Calculated properties

| formula | symmetry | system | method | remark | result |
|---|---|---|---|---|---|
| amorphous In-Ga-Zn oxide (In:Ga:Zn = 2:1:3) | - | O atom (bonded to 1 In, 1 Ga and 1 Zn at 1.82 to 2.05 Å), defect-free, quenched sample 1 | DFT-r2SCAN | such values missed their lab check; a learned potential made the glass | quadrupole coupling C_Q of ¹⁷O 4.64 MHz; field-gradient asymmetry η 0.36 |
| gaseous GeF | - | name: fluorogermylidyne radical | binary-encounter-Bethe (BEB) theory on Hartree-Fock orbitals with an ωB97M-V threshold | not checked against measurements | electron-impact ionization rate coefficient (Maxwellian electrons, kT = 2 eV) 4.8e-16 m³/s; electron-impact ionization rate coefficient (Maxwellian electrons, kT = 3 eV) 2.4e-15 m³/s; electron-impact ionization rate coefficient (Maxwellian electrons, kT = 5 eV) 1e-14 m³/s; electron-impact ionization rate coefficient (Maxwellian electrons, kT = 10 eV) 3.9e-14 m³/s |
| N adatom on H-terminated Ge(100)(2×1), both atoms of each dimer bearing one H | - | coverage 0.78 per nm², reacted: NH (with H from the surface, on Ge) | ωB97M-V//r2SCAN+rVV10 | not checked against measurements; other products may be lower | reactive adsorption energy from the gas (negative if exothermic) -3.82 eV |
| HF-mediated Si–Ge bond scission in the SiGe model cluster SiH(GeH₃)₂-GeH₃ in water | - | 1 M etchant, 3 more waters treated explicitly, associative channel | r2SCAN-D4/SMD//B3LYP-D4 | this method missed its lab check | Gibbs energy of the reactant complex relative to the separated reactants (25 °C) 28.8 kJ/mol; Gibbs energy of the first intermediate relative to the separated reactants (adduct, 25 °C) 78.9 kJ/mol; Gibbs energy of the second transition state relative to the separated reactants (Si-Ge breaks and H transfer, 25 °C) 105.0 kJ/mol; Gibbs energy of the second intermediate relative to the separated reactants (with the bond broken and a new group on the center, 25 °C) 98.5 kJ/mol; Gibbs energy of the product complex relative to the separated reactants (25 °C) -13.9 kJ/mol |
| Co | Fm-3m | O-O pair (interstitial O), 108-site supercell, 2.46 Å apart, sharing 2 host neighbours, each O beside 6 Co, parallel moments | RPBE on rescaled r2SCAN geometries | not checked against measurements | binding energy (positive if they attract) 0.219 eV |
| gas-phase reaction Zr(nPr)4 → Zr(nPr)3 + nPr | - | - | a collision-limit estimate on PBE0-D3(BJ) | not checked against measurements | log10 of an upper bound on the high-pressure rate constant in s⁻¹ (200 °C) -11.0; log10 of an upper bound on the high-pressure rate constant in s⁻¹ (300 °C) -5.6; log10 of an upper bound on the high-pressure rate constant in s⁻¹ (400 °C) -1.7 |
| amorphous SiO2 with 4.1 F per nm² | - | reacted MoOCl4 (split into Cl3MoO (on O) and Cl (on Si)), coverage 0.69 per nm² | r2SCAN on r2SCAN+rVV10 geometries | one small patch, and a learned potential made the glass; the surface is metastable, as it has a lower form; other products may be lower | shift of the vacuum level by the adsorbate (relative to the adsorbate-free surface) -0.01 eV |
| amorphous ternary oxide containing gallium and zinc in a mole ratio of 1 to 5 | - | O atom (bonded to 4 Zn at 1.92 to 2.03 Å), no defects, quench #1 | HSE06 on r2SCAN geometries | such values missed their lab check; a learned potential made the glass | quadrupole coupling C_Q of ¹⁷O 1.65 MHz |
| (110) surface of molybdenum with a 2×1 superstructure of oxygen in threefold hollows at half-monolayer coverage | - | C atom (bonded to 2 H and 2 C; one of 2 alike) of intact adsorbed BuNH2, adsorbed at a surface density of 0.89 × 10¹⁴ per cm² | r2SCAN on r2SCAN+rVV10 geometries | the hole is probably overscreened in this small cell | Bader charge of C (with the core hole, counting its charge) -1.08 e; adsorbate's gain of Bader electrons with the core hole (which overstates the charge transfer) 0.24 |
| α-Al2O3 | R-3c | P on Al's site, neutral, 1e20 defects/cm³ | PBEsol (partly with r2SCAN force constants) + T-matrix and Boltzmann transport | the same calculation in r2SCAN missed its lab check | mean phonon-defect scattering rate (2 THz) 0.79 ns⁻¹; mean phonon-defect scattering rate (3 THz) 5.3 ns⁻¹; mean phonon-defect scattering rate (4 THz) 29 ns⁻¹; mean phonon-defect scattering rate (6 THz) 180 ns⁻¹; mean phonon-defect scattering rate (8 THz) 140 ns⁻¹; mean phonon-defect scattering rate (12 THz) 130 ns⁻¹ |
| δ-phase ZnCl₂(100) | - | reaction Zn* + 2 Cl* + TMEDA(g) → Zn vacancy + ZnCl2(TMEDA)(g) (TMEDA = tetramethylethylenediamine) at a top Zn atom (originally bonded to 4 Cl), 1.82 nm² surface cell | HSE06-D3(BJ)//r2SCAN+rVV10 | not checked against measurements | overall reaction energy per atom removed 0.77 eV |
| amorphous ternary oxide containing indium and zinc in a mole ratio of 1 to 3 | - | Zn atom (bonded to 4 O; 3.11 Å from the defect) at an O vacancy holding two H (charge 0; as two H on metals; the missing O was bonded to 1 In and 3 Zn; nearest metals Zn at 2.1 Å, Zn at 2.1 Å, Zn at 2.3 Å, In at 2.3 Å and Zn at 3.2 Å) | LAK on r2SCAN geometries | such values missed their lab check; a learned potential made the glass | quadrupole coupling C_Q of ⁶⁷Zn 40.4 MHz |
| InAl7N8 | Cm | interstitial Cl, an ordered alloy | DFT-r2SCAN | - | distance from the Cl atom to its nearest neighbour, N (charge +1) 1.71 Å; distance from the Cl atom to its nearest neighbour, N (charge 0) 2.08 Å; distance from the Cl atom to its nearest neighbour, Al (charge -1) 2.07 Å |
| gaseous MoOBr4⁻ | - | doublet, anion of: tetrabromooxomolybdenum | ωB97X-D3(BJ) | - | zero-point energy 0.191 eV; lowest harmonic wavenumber 27 cm-1; highest harmonic wavenumber 1119 cm-1 |
| gaseous SeHI⁺ | - | doublet, cation of: hydridoiodoselenium | ωB97X-D3(BJ) | - | Hirshfeld charge on the Se atom 0.43 e; Hirshfeld charge on the H atom 0.12 e; Hirshfeld charge on the I atom 0.45 e; Hirshfeld spin population on the Se atom 0.57; Hirshfeld spin population on the H atom 0.01; Hirshfeld spin population on the I atom 0.42 |
| a-SiCN:H (39 at.% H, Si₃₆N₂₂C₂₈H₅₄) | - | reaction Si-C + H2O → Si-OH + H-C of one molecule with one Si-C bond, attack on Si bonded to 1 N and 3 C, cleaving one typical 1.9 Å bond to C that carries 1 H and 3 Si, at 104°, 110° and 121° to that bond | transition-state theory on r2SCAN+rVV10 | not checked against measurements; the glass is a bond-switching model; may be several orders of magnitude too high; no tunnelling or back reaction | log10 of the rate constant in s⁻¹ (once the molecule is beside the bond, 25 °C) -21.0; log10 of the rate per bond in s⁻¹ (in equilibrium with the gas at 1 bar, 25 °C) -29.7 |
| CH₃O adsorbed on Pt(111) | - | surface cell area 1.29 nm² | optB88-vdW//rev-vdW-DF2 | - | mean formation energy per adsorbate (0.8 per nm², against CH4(g), H2O(g) and H2(g)) 1.51 eV; mean formation energy per adsorbate (3.1 per nm², against CH4(g), H2O(g) and H2(g)) 1.49 eV; mean formation energy per adsorbate (4.7 per nm², against CH4(g), H2O(g) and H2(g)) 1.49 eV; mean formation energy per adsorbate (6.2 per nm², against CH4(g), H2O(g) and H2(g)) 1.49 eV; mean formation energy per adsorbate (7.8 per nm², against CH4(g), H2O(g) and H2(g)) 1.56 eV; mean formation energy per adsorbate (8.6 per nm², against CH4(g), H2O(g) and H2(g)) 1.64 eV |
| t-ZrO₂ (P42/nmc) | - | lattice-matched to the polar phase's (011) plane under -2% biaxial strain, in its own preferred orientation by energy | r2SCAN+rVV10 | - | mean Bader charge of Zr 2.70 e; mean Bader charge of O -1.35 e |
| Rb2Hg7 | P-3m1 | r2SCAN structure | DFT-PBEsol | - | ballistic conductance per area (across the (0001) plane) 0.264 ×10¹⁵ S/m²; ballistic conductance per area (across the (10-10) plane) 0.267 ×10¹⁵ S/m²; ballistic conductance per area (across the (11-20) plane) 0.272 ×10¹⁵ S/m²; ballistic conductance per area (across the (10-11) plane) 0.278 ×10¹⁵ S/m² |
| phi-In₂Ag | - | single-crystalline, (111) top surface, I ∥ [101̄], specularity parameter p = 0 at all surfaces | r2SCAN + a Boltzmann size-effect model | not checked against measurements; its bulk resistivity comes from a calculation that missed its lab check | thin-film resistivity at 295 K (5 nm thick) 23.5 μΩ cm; thin-film resistivity at 295 K (10 nm thick) 18.0 μΩ cm; thin-film resistivity at 295 K (20 nm thick) 15.3 μΩ cm |
| HF on clean Si₀.₅Ge₀.₅(100)-p(2×2) with buckled dimers | - | not dissociated, surface concentration 0.82E14 cm-2 | RPA@PBEsol//r2SCAN+rVV10 | not checked against measurements; one random arrangement of the alloy | adsorption energy (negative if bound) -0.16 eV |
| Pt + Pt system (two neutral atoms in free space) | - | lowest state found, head-on (180° c.m. scattering), c.m. energies | scalar-relativistic MP2 | not checked against measurements | distance of closest approach (at 300 eV) 1.020 Å |
| amorphous 1:2:1 indium-gallium-zinc oxide | - | Zn atom (bonded to 4 O at 1.91 to 2.20 Å), no defects, quench #2 | r2SCAN with semicore states | such values missed their lab check; a learned potential made the glass | quadrupole coupling C_Q of ⁶⁷Zn 28.9 MHz |
| bare AlN(10-10) | - | S atom (bonded to H and C, and to Al of the surface) of intact adsorbed EtSH, coverage 1.08 per nm² | HSE06 ΔSCF on r2SCAN+rVV10 geometries | its lab check passed, but had no case like this; at best metastable, as a reacted form is lower | core-level S 2p3/2 binding energy (from the vacuum level of the adsorbate-free surface, calibrated to one measured line) 169.46 eV |